Simulation summary

* the gas-phase reaction WO2Br2 → WOBr2 + O: r²SCAN+rVV10//PBE0-D3(BJ) (remark: not checked against measurements; a ground state's spin is unsure) reaction enthalpy at 298 K 700.7 kJ/mol
* gaseous pentacarbonyliron (Fe(CO)5), C atom (bonded to O and Fe; the higher in binding energy of 2 such; one of 2 alike), gas phase, single molecule: PBEsol ΔSCF on r²SCAN+rVV10 geometries carbon 1s ionisation energy referred to the vacuum level and calibrated against one measured line 294.23 eV, E$_{B}$(C 1s) − E$_{B}$(C 1s of C bonded to 4 H in gas-phase CH$_{4}$) 3.39 eV
* α-cristobalite SiO2(101) with 2.4 OSiMe3 and 2.4 OH per nm², O atom (in a molecule with no bond to the surface; bonded to H and C; donating an H bond to O) of intact adsorbed acetylacetone (enol), coverage 0.61 per nm²: r²SCAN ΔSCF on r²SCAN+rVV10 geometries (remark: not checked against measurements; one of several forms of this termination; at best metastable, as a reacted form is lower) core-level O 1s binding-energy shift (relative to O bonded to H and C in gaseous Hacac) -0.21 eV, initial-state part of the O 1s shift (relative to O bonded to H and C in gaseous Hacac) 0.62 eV, final-state (screening) part of the O 1s shift (relative to O bonded to H and C in gaseous Hacac) -0.83 eV
* rock-salt HfN [Fm-3m]: TASK (remark: not checked against measurements) S$_{F}$, summed over both spins 46.3 Å⁻², v$_{F}$ (Fermi-surface average) 12.4 ×10⁵ m/s, electronic density of states at the Fermi energy, N(E$_{F}$) 0.282 states/(eV atom)
* ion-pair production in the gas phase (e + RuI(CO)$_{3}$ → Ru(CO)$_{3}$⁺ + I⁻ + e): B2GP-PLYP-D3(BJ)//ωB97X-D3(BJ) (remark: not checked against measurements) thermodynamic threshold energy at 0 K 7.22 eV
* elementary step Al(CH$_{3}$)BrCl* → Al(CH$_{3}$)Cl* + Br* at the Al/Sc-terminated (111) surface of Al$_{3}$Sc: rev-vdW-DF2 (remark: this method puts whole depositions too far uphill) reaction energy for separately adsorbed reactants and products -0.19 eV
* the gas-phase dissociative electron attachment e⁻ + ScFCl2 → ScFCl⁻ + Cl: r²SCAN-D4//ωB97X-D3(BJ) (remark: not checked against measurements) thermodynamic threshold energy at 0 K 4.06 eV
* gas-phase reaction Te(NiPr2)2 → Te(NHiPr)(NiPr2) + propene: ωB97M(2)//PBE0-D3(BJ) (remark: not checked against measurements) enthalpy of activation, ΔH‡, at T = 298 K for one step 265.0 kJ/mol